orthorhombic Hf₀.₅Zr₀.₅O₂ sandwiched between two TiN(111) electrodes with 5.6 extra O/nm², interstitial H (2.2 Å into the orthorhombic Hf0.5Zr0.5O2 from the electrode's outer plane that the polarization points away from; nearest its centre are H at 0.0 Å, Zr at 1.9 Å and Zr at 2.1 Å) in a stack; PBEsol on r2SCAN geometries (remark: atoms' shifts narrowly missed their lab check; one small model of the interface; the oxide has a head-to-head domain wall); defect-induced initial-state Zr 3d CLS of a single atom at 1.9 Å from the centre of the defect: -0.39 eV; defect-induced initial-state Zr 3d CLS of a single atom at 2.1 Å from the centre of the defect: -0.16 eV; defect-induced initial-state O 1s CLS of a single atom at 2.1 Å from the centre of the defect: -0.15 eV; defect-induced initial-state Ti 2p CLS of a single atom at 2.1 Å from the centre of the defect: 0.13 eV; initial-state O 1s BE shift due to the defect for the atom with the lower of 2 distinct values 2.2 Å from its center: -0.07 eV; initial-state contribution to the defect-induced O 1s binding-energy shift ΔEB of an individual atom 2.2 Å from the defect center (algebraically higher of 2 distinct shifts at that distance): -0.01 eV
MIM structure with a monoclinic ZrO₂(010) dielectric, TiN(001) electrodes and 5.5 × 10¹⁴ cm⁻² of excess O, Ti on Zr's site (3.0 Å into the monoclinic ZrO2(010) from the electrode's outer plane; nearest its centre are Ti at 0.0 Å, O at 1.9 Å and O at 1.9 Å) in a stack; PBEsol on r2SCAN geometries (remark: atoms' shifts narrowly missed their lab check; one small model of the interface); defect-induced initial-state Zr 3d CLS of a single atom at 3.1 Å from the centre of the defect: 0.01 eV; defect-induced initial-state Zr 3d CLS of a single atom at 3.3 Å from the centre of the defect: -0.04 eV; defect-induced initial-state Zr 3d CLS of a single atom at 3.4 Å from the centre of the defect: 0.14 eV; defect-induced initial-state N 1s CLS of a single atom at 3.5 Å from the centre of the defect: -0.15 eV; defect-induced initial-state O 1s CLS of a single atom at 3.5 Å from the centre of the defect: 0.02 eV; defect-induced initial-state O 1s CLS of a single atom at 3.6 Å from the centre of the defect: 0.03 eV
orthorhombic Hf0.5Zr0.5O2(100) on amorphous SiO2, interstitial H (charge -1; 3.4 Å into the orthorhombic Hf0.5Zr0.5O2 from the interface; nearest its centre are H at 0.0 Å, Zr at 2.0 Å and Hf at 2.0 Å) in a stack; PBEsol on HSE06 geometries (remark: atoms' shifts narrowly missed their lab check; one small model of the interface; the alloy is an ordered stand-in); defect-induced initial-state Zr 3d CLS of a single atom at 2.0 Å from the centre of the defect: -0.39 eV; defect-induced initial-state Hf 4f CLS of a single atom at 2.0 Å from the centre of the defect: -0.31 eV; initial-state O 1s BE shift due to the defect for the atom with the lower of 2 distinct values 2.1 Å from its center: -0.39 eV; initial-state contribution to the defect-induced O 1s binding-energy shift ΔEB of an individual atom 2.1 Å from the defect center (algebraically higher of 2 distinct shifts at that distance): -0.18 eV; mean defect-induced chemical shift of the oxygen 1s binding energy (initial state, 2 atoms at 2.3 Å from the defect centre): -0.03 eV; defect-induced initial-state O 1s CLS of a single atom at 2.4 Å from the centre of the defect: -0.20 eV